Computed values

When the nearest metal to an H on metal at an O vacancy holding one H (charge +1) in amorphous In-Zn oxide (In:Zn = 5:1) is calculated with r2SCAN ΔSCF (remark: not checked against measurements; a learned potential made the glass; without the cell's charged background, about 0.2 eV higher per unit of positive charge; some sites include a lasting rearrangement of the glass), the average In 3d chemical shift at 14 indium sites from the mean indium binding energy in the defect-free film is 0.25 eV, the In 3d BE shift vs. the defect-free film's In mean (lowest of 14 In sites) is -0.24 eV, the ΔBE(In 3d) relative to the In mean in the defect-free film (max of 14 In sites) is 0.45 eV, the average In 3d binding energy of the 7 sites bonded to 4 O and 1 H minus the average for In in the defect-free film is 0.35 eV, the average In 3d binding energy of the 6 sites bonded to 5 O and 1 H minus the average for In in the defect-free film is 0.10 eV and the average Zn 2p chemical shift at 7 zinc sites from the mean zinc binding energy in the defect-free film is 0.44 eV.